Computed values

| Compound | Space group | Case | Method | Remark | Result | observed |
|---|---|---|---|---|---|---|
| double perovskite Sr<sub>2</sub>AlTaO<sub>6</sub> | - | - | HSE06 | - | threshold energy for strong absorption (10 per micrometer) 6.021 eV; reflectance (589 nm) 10.65 %; refractive index n (λ = 589 nm) 1.969; optical constant k at λ = 589 nm 0.000; refractive index n (λ = 193 nm) 2.971; optical constant k at λ = 193 nm 0.466 | - |
| orthorhombic Ta<sub>5</sub>Nb<sub>5</sub>Mn<sub>2</sub> | No. 47 | - | r2SCAN | - | lattice parameter a 3.216 Å; b lattice parameter 4.614 Å; cell length c 13.56 Å; mass density 12.20 g/cm3; mean distance to the closest neighbouring atom 2.716 Å | - |
| tetragonal IrNi<sub>2</sub>Si<sub>6</sub> | No. 139 | - | MACE-MPA-0 (machine-learned potential) | - | formation energy from the elements -0.41 eV atom⁻¹ | - |
| monoclinic Mg<sub>5</sub>S<sub>2</sub>SeTe<sub>2</sub> | No. 12 | - | EV93 | - | harmonic mean of the directional hole effective masses 0.439 m₀ | - |
| orthorhombic Cu<sub>2</sub>CdSiSe<sub>2</sub>Te<sub>2</sub> | No. 42 | -1.5% biaxial strain in the (100) plane | PBEsol | - | average volume per atom 24.2 Å³ per atom | - |
| orthorhombic La<sub>4</sub>PdO<sub>8</sub> | No. 65 | - | PET-OMAD-S (machine-learned potential) | without LO-TO splitting | highest phonon wavenumber at q = 0 (without LO–TO splitting) 644 1/cm | - |
| orthorhombic Lu<sub>2</sub>Cu<sub>2</sub>SrPbTe<sub>6</sub> | No. 38 | - | HSE06 | - | mass density 7.357 g/cm3; mean distance to the closest neighbouring atom 2.826 Å; lattice parameter a 11.17 Å; b lattice parameter 4.301 Å; cell length c 14.45 Å; mean radius of the first coordination shell around the tellurium site 2.832 Å | - |
| cubic BaPtSn | No. 198 | - | WC | doubtful: the average over energy may be far from the value at the Fermi level itself, and can even change the other way | D(E) averaged from about 0.4 eV below to about 0.4 eV above E<sub>F</sub> 0.342 states/eV per atom | - |
| monoclinic Rb<sub>4</sub>OsO<sub>4</sub> | No. 12 | - | PBEsol+SOC | - | net magnetization 0.21 μ_B/atom | - |
| orthorhombic MgY<sub>5</sub>Mn<sub>3</sub>Ni<sub>3</sub> | No. 44 | - | r2SCAN | - | D(E) averaged from about 0.4 eV below to about 0.4 eV above E<sub>F</sub> 0.783 states/eV per atom; spin polarization P close to the Fermi level -24.24 %; largest local magnetic moment (spin contribution) 3.917 μB | - |
| monoclinic Cu<sub>2</sub>Ni<sub>3</sub>Sn<sub>2</sub> | No. 12 | at 6 GPa | TM | - | D(E) averaged from about 0.2 eV below to about 0.2 eV above E<sub>F</sub> 0.573 states/eV per atom | - |
| tetragonal YIn<sub>2</sub>AlN<sub>4</sub> | No. 139 | on the lattice of ScIn2AlN4 | HSE06 | - | calculated lowest direct band-gap energy E<sub>dir</sub> 2.345 eV | - |
| orthorhombic Na<sub>2</sub>SnTe<sub>3</sub> | No. 36 | - | PBEsol | doubtful | m<sub>e</sub>* 1.55 m₀ | - |
| rhombohedral KNaLiCu<sub>3</sub>P<sub>2</sub> | No. 160 | - | SOGGA11-X | - | calculated lowest direct band-gap energy E<sub>dir</sub> 2.932 eV; median energy of optical transitions 5.473 eV | - |
| tetragonal BaLaFeTaO<sub>6</sub> | No. 82 | -2.4% uniaxial strain along [100] | PBEsol | - | D(E) averaged from about 0.2 eV below to about 0.2 eV above E<sub>F</sub> 0.388 states/eV per atom; spin polarization P close to the Fermi level -100 %; largest local magnetic moment (spin contribution) 3.559 μB; E(ε) − E(0) 4.162 meV/atom; uniaxial normal stress (compression negative) -4.171 GPa | - |
| hexagonal W<sub>3</sub>GaC<sub>2</sub> | No. 194 | - | revTPSS | - | D(E) averaged from about 0.4 eV below to about 0.4 eV above E<sub>F</sub> 0.597 states/eV per atom | - |
| monoclinic SnSi<sub>3</sub>O<sub>8</sub> | No. 5 | +3% biaxial strain in the (001) plane | r2SCAN | - | average volume per atom 16.0 Å³ per atom | - |
| rhombohedral In<sub>2</sub>Al<sub>5</sub>Sb<sub>6</sub>As | No. 160 | -4.5% biaxial strain in the (0001) plane, other dimensions held | r2SCAN | - | average in-plane normal stress (+ tensile, − compressive) -7.178 GPa | - |
| BeFe2Si | Fm-3m | - | OFR2 | - | net magnetization 0.28 μ_B/atom | - |
| Zr4SnS10 | C2/m | - | SCAN+rVV10 | doubtful: it includes the strain energy of another functional's geometry | formation energy from the elements -1.56 eV atom⁻¹ | - |
| trigonal LaTaN<sub>2</sub>O | No. 154 | - | PBEsol | - | formation energy from the elements -2.10 eV atom⁻¹ | - |
| cubic ZrRuFeSn | No. 216 | - | r2SCAN | - | average volume per atom 15.9 Å³ per atom | - |
| rhombohedral graphite (C) | - | +0.5% uniaxial strain along [11-20] | r²SCAN+rVV10 | - | cell length c 10.03 Å; mass density 2.272 g/cm3; mean distance to the closest neighbouring atom 1.419 Å; shortest C–X distance (X in the first shell) 1.419 Å; maximum first-shell bond length around carbon 1.423 Å; mean transverse strain ε<sub>trans</sub> -0.018 % | unstrained C (graphite 3R, R-3m): a = 2.46, c = 10.03 Å; unstrained C (phase not stated): density = 2250 kg/m³ (293 K, not diamond) |
| cubic Ti<sub>2</sub>Pt<sub>6</sub>B | No. 225 | on the lattice of Ti2Co6B | PBEsol | - | D(E) averaged from about 0.2 eV below to about 0.2 eV above E<sub>F</sub> 0.999 states/eV per atom | - |
| Ru6Al5Ga3 | Pm | on the lattice of Co6Al5Ga3 | HSE06 | - | calculated band gap 0.00 eV | - |
| orthorhombic V<sub>2</sub>Cu<sub>3</sub>Ni<sub>3</sub> | No. 47 | - | PBEsol+SOC | - | D(E) averaged from about 0.2 eV below to about 0.2 eV above E<sub>F</sub> 1.276 states/eV per atom; largest local magnetic moment (spin contribution) 1.594 μB; largest magnitude of the atomic orbital moment μ<sub>L</sub> 0.020 μB | - |
| orthorhombic H<sub>5</sub>NCl<sub>2</sub> | No. 44 | +1.8% shear strain between [010] and [001] | HLE17 | - | m<sub>e</sub>* 0.55 m₀ | - |
| hexagonal MoReTe<sub>4</sub> | No. 187 | - | LDA | - | largest local magnetic moment (spin contribution) 0.000 μB | - |
| CoNiAl2 | I4/mmm | - | r2SCAN | - | average volume per atom 11.5 Å³ per atom | - |
| monoclinic MnFe<sub>2</sub>PtNi<sub>2</sub> | No. 10 | - | PBEsol | - | average volume per atom 11.9 Å³ per atom | - |
| cubic Mg<sub>6</sub>MnO<sub>8</sub> | No. 225 | -0.5% uniaxial strain along [001] | LDA | - | largest local magnetic moment (spin contribution) 2.653 μB | - |
| Ga2Te5 | Cmc21 | - | rev-vdW-DF2 | doubtful | harmonic mean of the directional hole effective masses 0.311 m₀ | - |